Compound & System & Theory & Remark & Result \\
\hline
interstitial Cu near the interface of amorphous SiO2 on amorphous InGaZnO4 & 0.2 Å into the amorphous InGaZnO4 from interface 2, bonded to 4 O at charge +3, bonded to 2 O at charge +1 & TASK & one site in one model; not converged with the cell's size & trap energy E_T − E_V for the +2/+1 transition, with respect to the a-InGaZnO₄ valence band 1.31 eV \\
V_O complex with 2 N replacing 2 neighboring O, near the a-Al₂O₃/a-InGaZnO₄ interface & 0.6 Å from interface 1 on the amorphous Al₂O₃ side & TASK & one site in one model; a metastable level in HSE06; involves a charge at which two N have bonded as N2 or its anion; a nearby site is lower; a lower state of another sort isn't counted; the defect moves or rebonds away from this site; includes a wider rearrangement of the stack; an unsure charge correction; the same calculation in HSE06 missed its lab check & trap energy E_T − E_V for the +5/+4 transition, with respect to the a-InGaZnO₄ valence band 1.89 eV \\